{"compound": "Ba3Sn2O7", "space_group": "Cmmm", "system": "Cl substituting for O (site 4 of 4), 1 in 14", "method": "HSE06", "theoretical widest gap near the Fermi level [eV]": 2.083, "theoretical gap between filled and empty levels [eV]": 0.000}